| crystal | symmetry | functional | volume [Å3/atom] |
|---|---|---|---|
| Pb2Fe5Ge | I4/mmm, tetragonal | DFT-PBEsol | 14.3 |